hybrid DFT (HSE06) gives a Ge-for-Al substitution neighboring a Si-for-Al substitution in w-aluminum nitride (charge -1, spin 1/2, about Cs symmetry, nucleus: Al with 4 N at 1.87 to 1.90 Å, 5.12 Å from the atom with the most spin, mean of 2 alike) (remark: this charge is never the stable one) a ²⁷Al C_Q of 2.13 MHz, an asymmetry parameter η of 0.83, a spin density integrated over the atom's Voronoi cell of 0.006 electrons, a net s-electron spin within the atom's projector augmented-wave sphere of 0.002 electrons, a l = 1 component of the spin population in the atom's PAW sphere of 0.002 electrons and a d-projected spin magnetization within the atom's PAW sphere of 0.001 electrons. hybrid DFT (HSE06) predicts that a N-for-O substitution neighboring a Zr-for-Si substitution in α-quartz silica (lowest-energy configuration for each charge state) (remark: the supercell may bias an open shell's anisotropy; depends on the cell's size; not checked against measurements) has a ΔE_f (q = +2, E_F = E_VBM) at a hydrostatic volume change ΔV/V_0 = -1.5% of -7 meV, a ΔE_f (q = +2, E_F = E_VBM) at a hydrostatic volume change ΔV/V_0 = +1.5% of 25 meV, a ΔE_form (-2% biaxial strain, (001) plane, q = +2, E_F at VBM) of 106 meV, a ΔE_form (+2% biaxial strain, (001) plane, q = +2, E_F at VBM) of -5 meV, a ΔE_form (-1% strain, uniaxial stress ∥ [100], q = +2, E_F at VBM, most stable orientation) of -74 meV and a ΔE_form (+1% strain, uniaxial stress ∥ [100], q = +2, E_F at VBM, most stable orientation) of -76 meV. PBE0-D3(BJ) on r²SCAN+rVV10 geometries predicts that the reaction Si-H + CH3OH → Si-OCH3 + H2 of one molecule with one Si-H bond in amorphous hydrogenated silicon with 10 at.% hydrogen content (simulated as H12Si108) (one 1.5 Å site chosen for a low transition-state energy, attacked Si having nearest neighbours H (1.50 Å) and Si (2.32, 2.36, 2.37 Å), leaving H having 1 Si) (remark: barely checked against measurements; a learned potential made the glass; other bonds change too; probably about 0.2 eV too low, to judge by coupled cluster on molecules; includes the molecule's move from another atom, where it may react more easily) has an activation barrier ΔE‡ referenced to the molecule's most stable precursor state at the bond of 1.69 eV. DFT (r2SCAN) gives an Y-for-Ge substitution neighboring H at an interstitial site in α-quartz germanium dioxide [P3121] (defect charge 0, C1 point symmetry) a length of the H–O bond at the defect center in a supercell of 72 lattice sites with single-k-point sampling of 0.987 Å, a hydrogen–oxygen contact distance to the closest acceptor in front of the defect's H (supercell of 72 sites, single-k-point sampling) of 1.925 Å and a net integrated spin magnetization of 0 Bohr magnetons.